Simulation summary

Formula	Space group	System	Functional	Result	experimental value
Ba2NiGe2O7	P-421m	-	HSE06	maximum spin magnetic moment on a single atom 1.734 μB	-
InMnVF<sub>6</sub>	P312, #149	uniaxially strained by -3.6% along [11-20], zero transverse strain	r2SCAN	maximum spin magnetic moment on a single atom 4.601 μB; stress along the uniaxial loading direction (positive for tension) -2.861 GPa	-
Ca<sub>2</sub>V<sub>3</sub>O<sub>8</sub>	C2/m, #12	(001) plane strained biaxially by +1.5%, remaining dimensions unchanged	r2SCAN	maximum spin magnetic moment on a single atom 0.867 μB; total energy per atom referenced to zero strain 4.147 meV atom⁻¹; ⟨σ<sub>∥</sub>⟩ (tension positive) 2.223 GPa	-
Tl<sub>2</sub>CuMnCl<sub>6</sub>	C2/m, #12	ferromagnetic alignment	HSE06	maximum spin magnetic moment on a single atom 4.216 μB	-
CmO<sub>2</sub>	Fm-3m, #225	-1.5% biaxial strain parallel to (111)	PBEsol+U	maximum spin magnetic moment on a single atom 6.435 μB	-
Sr2Fe2O5	Pbcm	-	HSE06	maximum spin magnetic moment on a single atom 4.139 μB	Sr2Fe2O5 (Pnma): ordered moment 4.5 μB (for Fe, 77 K)
CrGaB<sub>2</sub>O<sub>6</sub>	R-3, #148	+2.25% [0001] uniaxial strain	AK13	maximum spin magnetic moment on a single atom 2.963 μB	-
SrCrO2	P4/mmm	+1% biaxial strain in the (100) plane	vdW-DF2	maximum spin magnetic moment on a single atom 3.134 μB	-